Simulation summary

Compound, System, Method, Remark, Average length of the stretching bonds [Å]
α-cristobalite SiO₂(101) surface with 4.9 single silanol groups per nm², "band of the O-H stretch of weakly hydrogen-bonded OH bonded to Si (the highest in wavenumber of 3 such; one mode per cell) at the reacting site after the step O-H* + HfI4 → O-HfI3* + HI, 1.6 nm² surface cell", PBEsol, the product may have lower forms, 0.977
β-Si₃N₄(0001) covered with OH (6.0 nm⁻²) and NH (6.0 nm⁻²), "band of the antisymmetric Si-O stretch of O bonded to two Si (one mode per cell) at the reacting site after the step O-H* + SiMe3(NMe2) → O-SiMe3* + HNMe2, 1.5 nm² surface cell", PBEsol, the product may have lower forms, 1.653